Calculated properties

| Formula | Space group | expt. | Method | Result |
|---|---|---|---|---|
| HfTiCoIn | P4mm | - | PET-OMat-S (machine-learned potential) | shear modulus (VRH average) 24.11 GPa; Young's modulus (Voigt–Reuss–Hill average) 67.58 GPa; elastic stiffness constant C11 160.9 GPa; elastic stiffness constant C12 79.47 GPa; elastic stiffness constant C13 106.2 GPa; elastic stiffness constant C33 125.7 GPa |
| WNbPt2 | Cmmm, No. 65 | - | SevenNet-l3i5 (machine-learned potential) | shear modulus (VRH average) 62.27 GPa; Young's modulus (Voigt–Reuss–Hill average) 173.3 GPa; Poisson's ratio (Voigt–Reuss–Hill average) 0.392; speed of sound (longitudinal, polycrystalline) 4.489 km/s; transverse acoustic velocity vT in polycrystalline form 1.893 km/s; θD from the mean sound velocity 253.3 K |
| δ-Pd2Al3 | - | - | PET-OMat-S (machine-learned potential) | shear modulus (VRH average) 61.75 GPa; Young's modulus (Voigt–Reuss–Hill average) 159.2 GPa; elastic stiffness constant C11 200.7 GPa; elastic stiffness constant C12 87.95 GPa; elastic stiffness constant C13 77.48 GPa; elastic stiffness constant C33 245.0 GPa |
| Co2NiAl4 | R-3m, No. 166 | - | MACE-MPA-0 (machine-learned potential) | shear modulus (VRH average) 83.68 GPa; Young's modulus (Voigt–Reuss–Hill average) 212.1 GPa; elastic stiffness constant C11 274.9 GPa; elastic stiffness constant C12 98.58 GPa; elastic stiffness constant C13 89.64 GPa; elastic stiffness constant C33 262.9 GPa |
| Cr2TaMoC4 | Pmm2, No. 25 | - | MACE-MPA-0 (machine-learned potential) | shear modulus (VRH average) 137.2 GPa; Young's modulus (Voigt–Reuss–Hill average) 360.0 GPa; Poisson's ratio (Voigt–Reuss–Hill average) 0.313; speed of sound (longitudinal, polycrystalline) 7.405 km/s; transverse acoustic velocity vT in polycrystalline form 3.867 km/s; θD from the mean sound velocity 603.8 K |
| CdSnN2 | I41/amd, No. 141 | - | PET-OMat-S (machine-learned potential) | shear modulus (VRH average) 62.56 GPa; Young's modulus (Voigt–Reuss–Hill average) 161.9 GPa; elastic stiffness constant C11 212.2 GPa; elastic stiffness constant C12 132.4 GPa; elastic stiffness constant C13 95.59 GPa; elastic stiffness constant C33 147.6 GPa |
| CsRbPdC2 | P3m1, No. 156 | - | PBEsol | shear modulus (VRH average) 13.44 GPa; Young's modulus (Voigt–Reuss–Hill average) 35.58 GPa; elastic stiffness constant C11 33.54 GPa; elastic stiffness constant C12 17.81 GPa; elastic stiffness constant C13 11.13 GPa |
| ZrIr2Co | P4/mmm, No. 123 | - | PET-OMat-S (machine-learned potential) | shear modulus (VRH average) 133.8 GPa; Young's modulus (Voigt–Reuss–Hill average) 337.4 GPa; elastic stiffness constant C11 364.3 GPa; elastic stiffness constant C12 162.2 GPa; elastic stiffness constant C13 177.4 GPa; elastic stiffness constant C33 354.9 GPa |
| Pb3Hg2S5 | I4/mmm, No. 139 | - | PBEsol | shear modulus (VRH average) 26.47 GPa; Young's modulus (Voigt–Reuss–Hill average) 69.43 GPa; elastic stiffness constant C11 83.20 GPa; elastic stiffness constant C12 48.61 GPa; elastic stiffness constant C13 38.66 GPa; elastic stiffness constant C33 143.4 GPa |
| As2Se3 | P-3m1 | As2Se3 (amorphous): shear modulus = 8 GPa; As2Se3 (amorphous, glass): Young's modulus = 18.3 GPa | r2SCAN+D3(BJ) | shear modulus (VRH average) 21.95 GPa; Young's modulus (Voigt–Reuss–Hill average) 55.75 GPa; elastic stiffness constant C11 113.7 GPa; elastic stiffness constant C12 31.34 GPa; elastic stiffness constant C13 16.35 GPa |
| FeCoSe3 | Cmc21 | - | SevenNet-l3i5 (machine-learned potential) | shear modulus (VRH average) 49.97 GPa; Young's modulus (Voigt–Reuss–Hill average) 131.9 GPa; Poisson's ratio (Voigt–Reuss–Hill average) 0.319; speed of sound (longitudinal, polycrystalline) 5.086 km/s; transverse acoustic velocity vT in polycrystalline form 2.620 km/s; θD from the mean sound velocity 346.3 K |
| V2TaGe6 | C222 | - | MACE-MPA-0 (machine-learned potential) | shear modulus (VRH average) 109.9 GPa; Young's modulus (Voigt–Reuss–Hill average) 271.4 GPa; Poisson's ratio (Voigt–Reuss–Hill average) 0.234; speed of sound (longitudinal, polycrystalline) 6.046 km/s; transverse acoustic velocity vT in polycrystalline form 3.561 km/s; θD from the mean sound velocity 473.3 K |
| MnIn | P4/mmm, No. 123 | - | MACE-MPA-0 (machine-learned potential) | shear modulus (VRH average) 34.67 GPa; Young's modulus (Voigt–Reuss–Hill average) 88.91 GPa; elastic stiffness constant C11 103.4 GPa; elastic stiffness constant C12 48.98 GPa; elastic stiffness constant C13 54.93 GPa; elastic stiffness constant C33 88.63 GPa |
| COTe | R3m, No. 160 | - | vdW-DF3-opt1 | shear modulus (VRH average) 5.04 GPa; Young's modulus (Voigt–Reuss–Hill average) 12.51 GPa; elastic stiffness constant C11 12.01 GPa; elastic stiffness constant C12 4.20 GPa; elastic stiffness constant C13 2.16 GPa |
| SrCaS4 | C2/m, No. 12 | - | MACE-MPA-0 (machine-learned potential) | shear modulus (VRH average) 14.09 GPa; Young's modulus (Voigt–Reuss–Hill average) 37.82 GPa; Poisson's ratio (Voigt–Reuss–Hill average) 0.343; speed of sound (longitudinal, polycrystalline) 4.603 km/s; transverse acoustic velocity vT in polycrystalline form 2.252 km/s; θD from the mean sound velocity 255.8 K |
| Ag13In3 | Amm2 | - | MACE-MPA-0 (machine-learned potential) | shear modulus (VRH average) 19.93 GPa; Young's modulus (Voigt–Reuss–Hill average) 54.77 GPa; Poisson's ratio (Voigt–Reuss–Hill average) 0.374; speed of sound (longitudinal, polycrystalline) 3.203 km/s; transverse acoustic velocity vT in polycrystalline form 1.438 km/s; θD from the mean sound velocity 181.6 K |